Fe1 N6 Sc5 (P3̄m1, no. 164)
functional: PET-OMat-S (machine-learned potential)
remark: without LO-TO splitting
maximum zone-center phonon frequency (no LO-TO splitting): 641 cm-1